First-principles data

Within ωB97X-D3(BJ), gaseous La(NMe2)2(OH)⁺ (doublet, cation of: bis(dimethylamido)(hydroxo)lanthanum) is found to have a Hirshfeld charge q(La) of 1.07 e, a q_min (Hirshfeld, one NMe2 ligand) of -0.11 e, a most positive Hirshfeld fragment charge of a dimethylamido (NMe2) ligand of 0.33 e, a Hirshfeld partial charge of the OH fragment of -0.28 e, a Hirshfeld spin population on the La atom of 0.01 and a minimum Hirshfeld fragment spin population ρs among the NMe₂ ligands of 0.04.